First-principles data

FeSi-type OsSi [P213]; r2SCAN; D_calc 13.46 g/cm3; formation energy with respect to competing phases -2 meV per atom; cohesive energy (E_coh) 6.77 eV atom⁻¹ [experiment: density 13.704 g/cm³ (X-ray)]